According to r2SCAN, monoclinic AlCu5Si (space group Cm) has a theoretical band-gap energy of 0.00 eV.
According to r2SCAN, orthorhombic Ni3Mn2Sb2 (space group Immm) has a theoretical band-gap energy of 0.00 eV.
According to r2SCAN+rVV10, LiAuGa2Te4 (space group I-4) has a theoretical band-gap energy of 1.06 eV.
At the r2SCAN level, Ca2YP2 (space group P-3m1) shows a theoretical band-gap energy of 0.00 eV.